Computed values

With DFT-r2SCAN, we obtain for the lanthanum zirconium oxide LaZrO2 [C2/m, monoclinic] a formation enthalpy of -3.0 eV atom⁻¹.